Calculated properties

crystal; space group; case; method; remark; result
TaN; P-6m2; Ru migration by the vacancy mechanism, on N's site, paired with a vacancy of N; r2SCAN; -; "Bader charge of Ru (at the transition state) -1.37 e; magnetic moment of Ru (at the transition state) 0.0 μB; relaxation volume (at the transition state) 17.7 Å³; shortest Ru-N distance (at the transition state) 2.24 Å; shortest Ru-Ta distance (at the transition state) 2.30 Å"
gas-phase oxidative addition Rh(EtCp) + NH3 → RhH(EtCp)(NH2); -; -; PW6B95-D3(BJ)//ωB97X-D3(BJ); the same calculation in ωB97M-V missed its lab check on transition metals' reaction enthalpies; reaction enthalpy at 298 K -117.0 kJ/mol
indium gallium oxide (amorphous, 1 In per 2 Ga); -; O atom (bonded to 3 Ga at 1.83 to 2.08 Å), quenched structure 2, no defects; r²SCAN with semicore states; "such values missed their lab check; a learned potential made the glass"; quadrupole coupling C_Q of ¹⁷O 4.00 MHz
2L SnS2 (antiparallel, AbC CbA); -; out-of-plane pressure of 4 GPa, stacking labeled bottom to top, anions in uppercase; r²SCAN+rVV10; not checked against measurements; "energy (enthalpy) relative to AbC AcB stacking 270.87 meV per unit cell; interlayer spacing between the facing atomic planes 3.306 Å"
a-HfO2 slab with 6.7 surface OH per nm²; -; "tetrakis(ethylmethylamido)hafnium adsorbed on a full inhibitor layer of (dimethylamino)trimethylsilane (bound by SiMe3(NMe2) + H* → SiC3H9* + C2H7N; 2.5 per nm²), less one molecule per cell,, 1.19 nm² supercell"; transition-state theory on ωB97M-V//r²SCAN+rVV10; "not checked against measurements; crowded by its periodic images; one patch of a glass that a learned potential made; with estimated vibrations"; "Arrhenius activation energy of molecular desorption (250 °C) 1.28 eV; log10 of the rate constant of molecular desorption in s⁻¹ (150 °C) 5.1; log10 of the rate constant of molecular desorption in s⁻¹ (250 °C) 8.1; log10 of the rate constant of molecular desorption in s⁻¹ (350 °C) 10.0"
adsorbate-free Ru (0001) facet; -; reacted AlMe2Cl (split into CH3Al (on Ru), CH3 (on Ru) and Cl (on Ru)), adsorbed at an areal density of 0.99/nm²; r²SCAN on r²SCAN+rVV10 geometries; other products may be lower; work function with the adsorbate 4.50 eV
Sr-doped tetragonal (P42/nmc) Hf0.5Zr0.5O2 with Sr on 3.12% of cation sites and compensating vacancies on 1.56% of O sites; -; -3% biaxial strain relative to the polar phase's (001) plane, lowest-energy orientation for this phase, one Zr16Hf15SrO63 SQS cell; r²SCAN+rVV10; -; "effective coordination number of O 3.3; mean bond length of O 2.127 Å"
two-atom system of uncharged Y and Ir in free space; -; most stable electronic state found, E = 0 for the dissociated atoms; scalar-relativistic MP2; not checked against measurements; "interaction energy (0.35 Å apart) 10144.5 eV; interaction energy (0.4 Å apart) 6979.0 eV; interaction energy (0.7 Å apart) 1061.9 eV; interaction energy (0.9 Å apart) 379.2 eV; interaction energy (1 Å apart) 228.1 eV"
amorphous SiO2 with an areal OH density of 4.1 groups/nm²; -; "reaction O-H* + (O)2Hf(NEtMe)2* → (O)3Hf(NEtMe)* + HNEtMe (later ligand exchange; following O-H* + Hf(NEtMe)4 → O-Hf(NEtMe)3* + HNEtMe and then O-H* + O-Hf(NEtMe)3* → (O)2Hf(NEtMe)2* + HNEtMe; the grafted Hf is bonded to two O of the surface), 1.45 nm² surface cell"; rev-vdW-DF2//r²SCAN+rVV10; "not checked against measurements; may be largely strain; one patch of a glass that a learned potential made"; "reaction energy (to the separated products) 0.29 eV; reaction energy (to the adsorbed products, before desorption) -0.72 eV; desorption energy of the gaseous product 1.01 eV"
clean TiN(100) surface; -; "surface Ti atom (bonded to 5 N and H, and to C of the adsorbate; 0.1 Å below the adsorbate-free surface's top heavy atom) beside intact adsorbed GaEt3, adsorbed at an areal density of 0.86/nm²"; r²SCAN on r²SCAN+rVV10 geometries; -; "Bader charge of Ti (ground state) 1.82 e; Bader charge of Ti (with the core hole, counting its charge) 1.44 e"
O-atom transfer WO2Cl2(g) + CO(g) → WOCl2(g) + CO2(g); -; -; ωB97X-D3(BJ); -; "activation entropy at 298 K and 1 bar (from separated reactants, triplet path) -124.9 J/(mol K); zero-point contribution to the activation enthalpy (from separated reactants, triplet path) 0.9 kJ/mol"
Ge; -; Mn(i); HSE06; "a lower state may be missing; a further charge may be stable; this method missed its lab check"; "highest stable charge 2 e; lowest stable charge 0.00 e"
Si-N cleavage reaction in the SiN_x wet etch by aqueous H3PO4 (model cluster Si(NH2)(OH)2-N(SiH3)2); -; plus 3 explicit H2O, etchant conc. 1 M, proceeding associatively; LC-ωPBE-D3(BJ)/SMD//B3LYP-D4; this method missed its lab check; "Gibbs energy of the reactant complex relative to the separated reactants (25 °C) -8.5 kJ/mol; Gibbs energy of the first transition state relative to the separated reactants (Si-O forms, 25 °C) -1.1 kJ/mol; Gibbs energy of the first intermediate relative to the separated reactants (adduct, 25 °C) -25.3 kJ/mol; Gibbs energy of the second transition state relative to the separated reactants (H transfer, 25 °C) 18.5 kJ/mol; Gibbs energy of the second intermediate relative to the separated reactants (adduct, 25 °C) -9.8 kJ/mol; Gibbs energy of the third transition state relative to the separated reactants (Si-N breaks, 25 °C) 4.5 kJ/mol"
Pt; Fm-3m; free-standing 1.72 nm diameter [110] nanowire, 43 atoms per repeat; PBEsol; -; density of states at the Fermi level 1.86 states/(eV atom)
organosilicate glass (SiCOH) with CH2 as a quarter of its bridges (modelled as Si32C16O48H32); -; one triplet O2 molecule, at one cell's bottleneck, in a ring of 8 Si, 2 C and 6 O atoms, centred 2.11 Å from the nearest atom of the undisturbed glass, closest contact O to H 2.23 Å; r²SCAN on r²SCAN+rVV10 geometries; "not checked against measurements; the glass is a bond-switching model; the search can miss sites where the gas takes an electron or reacts"; "barrier to permeation (highest point of the easiest path through the glass, relative to the free gas) 0.79 eV; barrier to diffusion (highest point of the easiest path through the glass, relative to the lowest site) 0.89 eV"
(CH3)3CNH2* → CH3C(CH2)(CH3)NH2* + H* on the Mo/N-terminated β-Mo2N(001) surface; -; -; rev-vdW-DF2; not checked against measurements; reaction energy (each species adsorbed separately) -0.20 eV
amorphous In-Ga-Zn-O (In:Ga:Zn = 1:1:2); -; In atom (bonded to 6 O at 2.08 to 2.27 Å), quenched structure 1, no defects; r2SCAN; "such values missed their lab check, which had only other elements; a learned potential made the glass"; "quadrupole coupling C_Q of ¹¹⁵In -182 MHz; field-gradient asymmetry η 0.26"
the gas-phase dissociative ionization e⁻ + ZrOI → ZrO⁺ + I + 2 e⁻; -; -; PBE0-D3(BJ)//ωB97X-D3(BJ); not checked against measurements; thermochemical threshold energy at 0 K 10.21 eV
the reaction 1/2 [ScCl3]2(g) + 9 Al(CH3)2Cl(g) → Al3Sc(s) + 6 Al(CH3)Cl2(g) + 12 CH3(g); -; -; RPBE//rev-vdW-DF2; this method missed its lab check, putting depositions too far uphill; "electronic reaction energy 21.10 eV; reaction free energy with each gas at 1 bar (200 °C) 15.02 eV; reaction free energy with each gas at 1 bar (300 °C) 13.97 eV; reaction free energy with each gas at 1 bar (400 °C) 12.94 eV"
fluorinated ZnO(10-10) in the wurtzite structure, 11.9×10¹⁴ F/cm²; -; "ligand transfer F* + TiCl4 → Cl* + TiFCl3, which hands Cl to a top Zn atom (originally bonded to 4 F and 1 O; already with 1 Cl in place of as many F), 1.34 nm² surface cell"; r²SCAN+rVV10; the surface is metastable, as it has a lower form; length of the new Cl-Zn bond in the product 2.31 Å
disordered RuO2 on Ru(0001) with an OH density of 3.8 nm⁻² (ruthenium native-oxide model); -; "MoCl5 adsorbed on a full inhibitor layer of (dimethylamino)trimethylsilane (bound by SiMe3(NMe2) + H* → SiC3H9* + C2H7N; 2.5 per nm²), 1.57 nm² supercell"; transition-state theory on rev-vdW-DF2//r²SCAN+rVV10; "not checked against measurements; its electronic state is in doubt; one patch of a glass that a learned potential made; with estimated vibrations"; log10 of the rate constant of molecular desorption in s⁻¹ (250 °C) 12.4
ScNi2Ga; Fm-3m; (001) top surface, current along [110], single crystal with fully diffuse surfaces; r²SCAN + a Boltzmann size-effect model; "not checked against measurements; its bulk resistivity comes from a calculation that missed its lab check"; "square-wire resistivity at 295 K (5 nm wide) 41.8 μΩ cm; square-wire resistivity at 295 K (10 nm wide) 31.2 μΩ cm; square-wire resistivity at 295 K (20 nm wide) 26.1 μΩ cm"
gas-phase ion-pair formation e⁻ + Ge(iPr)Cl3 → GeCl3⁻ + iPr⁺ + e⁻; -; -; B2GP-PLYP-D3(BJ)//ωB97X-D3(BJ); not checked against measurements; thermochemical threshold energy at 0 K 6.72 eV
amorphous In-Ga-Zn-O (In:Ga:Zn = 2:1:1); -; "Zn atom (bonded to 4 O; 2.33 Å from the defect) at interstitial H (charge -1; as a hydroxyl; nearest metals Zn at 2.3 Å, In at 2.6 Å, In at 2.7 Å, In at 3.0 Å and In at 3.0 Å)"; r2SCAN; "such values missed their lab check; a learned potential made the glass; it may ionize in a larger cell; metals trap two of the electrons, and in HSE06 such forms are almost never as stable as charge +1"; "quadrupole coupling C_Q of ⁶⁷Zn -13.5 MHz; field-gradient asymmetry η 0.80"
W2C; P-31m, no. 162; Al(i); PBEsol on r²SCAN geometries; not checked against measurements; solution energy (against bulk Al) 4.63 eV
gas-phase reaction WI6 → WI5 + I; -; -; a collision-limit estimate on ωB97M(2)//PBE0-D3(BJ); "not checked against measurements; at the collision or kT/h limit"; log10 of an upper bound on the high-pressure rate constant in s⁻¹ (400 °C) 13.1
polar orthorhombic (Pca21) Hf0.5Zr0.5O2 with Y on 12.5% of the cation sites and Ta on 12.5% of the cation sites; -; stress-free, one quasi-random Hf12Zr12Y4Ta4O64 cell, uniform polarization reversal with oxygen crossing the cation planes, through Pbcm; LDA; "the same calculation in r2SCAN+rVV10 missed its lab check; real films switch at far lower fields"; "intrinsic coercive field from the path's steepest slope (forward) 16.6 MV/cm; intrinsic coercive field from the path's steepest slope (backward) 17.8 MV/cm"
two-atom system of uncharged K and Tl in free space; -; lowest electronic state identified; scalar-relativistic r²SCAN; -; "energy of the next electron configuration found above the lowest (0.45 Å apart) 0.39 eV; energy of the next electron configuration found above the lowest (0.5 Å apart) 0.44 eV; energy of the next electron configuration found above the lowest (0.6 Å apart) 0.43 eV; energy of the next electron configuration found above the lowest (0.7 Å apart) 0.96 eV; energy of the next electron configuration found above the lowest (1.8 Å apart) 0.98 eV; energy of the next electron configuration found above the lowest (2 Å apart) 0.89 eV"
cubic SrTiO3; Pm-3m; Co on Ti's site; r2SCAN; -; "distance from the Co atom to its nearest neighbour, O (charge -3) 2.03 Å; displacement of the Co atom from the lattice site (charge -3) 0.00 Å"
F-doped β-Ga2O3 (C2/m, 1.67% of O sites substituted, 9.5×10²⁰ cm⁻³); -; neutral impurity under periodic boundary conditions, site surrounded by 3 Ga (1 being tetrahedral), site-symmetry group m (C_s), cell held at the undoped r2SCAN lattice, without spin-orbit coupling; TASK on r²SCAN geometries; "the same calculation in HSE06 missed its lab check; another form is close in energy, and other methods may prefer it"; "optical effective mass along a (undoped host with as many electrons in rigid bands) 0.456 m_e; optical effective mass along b (undoped host with as many electrons in rigid bands) 0.433 m_e; optical effective mass normal to a and b (undoped host with as many electrons in rigid bands) 0.427 m_e"
a free-standing (101) film of 12 cation layers cut from polar orthorhombic (Pca21) Hf0.5Zr0.5O2; -; polar axis c, Hf and Zr in alternate planes, with 3 H2O taken up on each face and 1 × (H⁺ taken off on the positive face and H⁺ added on the negative face) per 37 Å² cell; r²SCAN+rVV10; not checked against measurements; "mean cation Bader charge in cation layer 7 (counted from the polarization's positive face) 2.67 e; mean cation Bader charge in cation layer 8 (counted from the polarization's positive face) 2.67 e; mean cation Bader charge in cation layer 9 (counted from the polarization's positive face) 2.67 e; mean cation Bader charge in cation layer 10 (counted from the polarization's positive face) 2.67 e; mean cation Bader charge in cation layer 11 (counted from the polarization's positive face) 2.68 e; mean cation Bader charge in cation layer 12 (counted from the polarization's positive face) 2.66 e"
anatase TiO2:Ta,N (2 Ta replacing Ti, 2 N replacing O, 8-formula-unit cell); -; lowest-energy configuration found, zero stress; HSE06 on r²SCAN+rVV10 geometries; "the same calculation in r2SCAN+rVV10 missed its lab check; these methods wrongly put other TiO2 phases below rutile"; energy relative to the rutile phase -120.7 meV per formula unit